Computed values

Calculations on ZnAl2Te4 in I-4 (at 600 K) with r2SCAN+rVV10 yield a lattice thermal conductivity of 2.9 W/mK, an isotopically pure lattice thermal conductivity of 3.0 W/mK, a polycrystalline lattice thermal conductivity (100 nm grain size) of 1.9 W/mK, a phononic thermal diffusivity of 2.2 mm²/s, a C_V of 1.34 MJ/(m³ K) and a heat-capacity-weighted anharmonic phonon linewidth as a percentage of frequency of 1.9.